With r2SCAN meta-GGA, we obtain for CuAuZn intermetallic (#107) a calculated fundamental gap including spin–orbit effects of 0.00 eV.

With r2SCAN meta-GGA, we obtain for Ca2PdAg3 (Cm) a heat of formation of -0.4 eV per atom.

With r2SCAN meta-GGA, we obtain for lithium yttrium neptunium selenide (Li3Y2NpSe6) (#12) a 4d-projected electron count per Y site in the occupied bands of 1.8, a 6d-projected electron count per Np site in the occupied bands of 2.0, a 5f-projected electron count per Np site in the occupied bands of 4.2, a DOS-weighted average of E − E_VBM over occupied Np 5f states of -0.47 eV, a 4p-projected electron count per Se site in the occupied bands of 4.8 and a DOS-weighted average of E − E_VBM over occupied Se 4p states of -2.78 eV.

Calculations on FeRhIr2 intermetallic (#119) with r2SCAN meta-GGA yield a C11 of 416 GPa, a C12 of 238 GPa, a C13 of 207 GPa, a C33 of 470 GPa, a C44 of 201 GPa and a C66 of 202 GPa.